Calculated properties

Compound	Symmetry	Case	Functional	Bulk modulus [GPa]
Sn2IrRhBa	I-4m2	-	PET-OMAD-S (machine-learned potential)	76
LiAgBa2Te2F2	P-4m2	-	PET-MAD-S 1.6 (machine-learned potential)	41
GaFe3Mg2	R-3m	-	SevenNet-l3i5 (machine-learned potential)	88
Ni7Sb	Fm-3m	-	PBEsol	207
CuMg2	Fm-3m	with the lattice vectors of Mg2Ni	r2SCAN	65
Ir7Zn	Fm-3m	-	PET-MAD-S 1.6 (machine-learned potential)	271
NiNb2	P4/nmm	-	PBEsol	197
HfAgZn2	Fm-3m	on the lattice of LaAgZn2	PBEsol+SOC	33
IrMo4Ti5	P4/mmm	-	MACE-MPA-0 (machine-learned potential)	148
ordered Zr0.2Ti0.8Se2	P-3m1	with the lattice vectors of ZrTi4S10	rVV10	79
BiCu3	I4/mmm	with the lattice vectors of Ni3Bi	PBEsol	206
PdIr3Sc2Si4	P-4m2	with the lattice vectors of La2Ir3PdSi4	PBEsol	108
CaH2F4	Fddd	-	r2SCAN	63
SrCa3Rh2Ag2N2	Fmmm	-	HSE06	74
SnTi3O	Pm-3m	-	PBEsol	155
Sc3Te2Se2	C2/m	-	r2SCAN	54